DFT results

| formula | symmetry | theory | ⟨d_NN⟩ (Ag site, 5-fold coordination) [Å] |
|---|---|---|---|
| AgCsH4N2 | Pm, No. 6 | DFT (PBEsol) | 2.367 |